First-principles data

barium sulphite (BaSO3) in P21/m, monoclinic was studied in DFT (PBEsol), where its mean atomic volume equals 16 Å^3/atom.

The (11-20) face of calcium magnesium silicide (CaMgSi) in P-6m2, hexagonal (film thickness 4.6 Å) was studied in DFT (PBEsol), where its mean nearest-neighbour distance equals 2.767 Å, its distance between the top and bottom atomic planes of the slab equals 3.090 Å and its min. internuclear distance equals 2.636 Å.

ScCuSi in P-62m, hexagonal was studied in DFT (r2SCAN), where its DOS near E_F (about ±0.4 eV) equals 0.205 states/eV per atom.

Within DFT (r2SCAN), a Hf atom occupying a La lattice site (Hf_La) in CaCu5-type LaCu5 (dopant: Hf, 16.7%) is found to have a cell parameter a of 5.081 Å, a cell parameter along the c axis of 4.073 Å, an average distance from the dopant site to its 18 nearest neighbors of 3.067 Å and a per-atom volume change ΔV/V_0 of -2.533 %.

The (001) face of HfZr2CN2 in Immm, orthorhombic (film thickness 19.6 Å) was studied in vdW-DF-cx, where its workfunction equals 2.1 eV.

Neutral interstitial H (H_i) in carbon (C) in Fmmm, orthorhombic (supercell of 24 atoms) was studied in SCC-DFTB+LJ (tight binding), where its calculated highest occupied to lowest unoccupied eigenvalue gap equals 0.000 eV.

Within DFT-LDA, ordered Sn0.75Si0.25C in P-43m, cubic is found to have a reciprocal of the direction-averaged inverse hole effective mass of 0.495 m0, a polycrystalline shear modulus in the Voigt-Reuss-Hill approximation of 119.5 GPa, a Hill-averaged Young's modulus of 288.5 GPa, a max. Γ phonon freq. (computed cell) of 703.2 cm⁻¹, an energy of mixing ΔE_mix (reference states: SiC and SnC, both in space group F-43m) of 60.73 meV/atom and a Poisson's ratio (Voigt–Reuss–Hill average) of 0.207.

GaAlO3 in R-3, rhombohedral was studied in DFT (PBE), where its cell parameter a equals 4.922 Å, its cell parameter along the c axis equals 13.38 Å, its mass per unit volume equals 5.135 g/cm³, its mean nearest-neighbour distance equals 1.896 Å and its min. internuclear distance equals 1.888 Å.

Within MACE-MPA-0 (machine-learned potential), a neutral missing Zn atom (v_Zn) (next to 4 Te) in ordered ZnSe0.25Te0.75 in P-4m2, tetragonal (32-atom cell, μ_i = μ_i(pure element)) is found to have an E_form of 1.7 eV.

Within rSCAN, a freestanding sheet of ordered W0.5Mo0.5TeS (remark: doubtful: it includes the strain energy of another functional's geometry) is found to have a formation enthalpy of -0.6 eV atom⁻¹.

The (100) face of Na2PdAs2 in Cmcm, orthorhombic (film thickness 6.0 Å) was studied in DFT (PBEsol), where its electron affinity (EA) equals 2.2 eV.

Within HSE06@PBE, a freestanding sheet of portlandite (CaH2O2) (2-layer stack) is found to have a calculated smallest direct gap of 5.347 eV.

Within r2SCAN+rVV10, SnPtS2Se2 in Pm, monoclinic is found to have a cell parameter a of 5.688 Å, a b lattice parameter of 3.698 Å and a cell parameter along the c axis of 6.369 Å.

The (001) face of Cr2VTe4 in C2/m, monoclinic (film thickness 18.4 Å) was studied in DFT (PBE), where its surface energy σ equals 0.8 J/m^2.

Within PBE+D3(BJ), a freestanding sheet of I-copper tungsten sulfide (thickness 1 layer) is found to have a formation enthalpy of -0.4 eV atom⁻¹.

Within DFT (PBE), Au2CuSn in P4mm, tetragonal (remark: doubtful: it includes the strain energy of another functional's geometry) is found to have a formation enthalpy of 0.0 eV atom⁻¹.